Simulation summary

LaRuCu [Imma] was studied in r2SCAN meta-GGA, where its σ_abs/V for a small spherical nanoparticle in water at λ = 400–700 nm equals 12 μm²/μm³ and its σ_abs/V for a small spherical nanoparticle in water at λ = 700–1350 nm equals 3.5 μm²/μm³.
Within r2SCAN meta-GGA, YRh4Al8 [I4/mmm] is found to have a σ_abs/V for a small spherical nanoparticle in water at λ = 400–700 nm of 23 μm²/μm³ and a σ_abs/V for a small spherical nanoparticle in water at λ = 700–1350 nm of 4.6 μm²/μm³.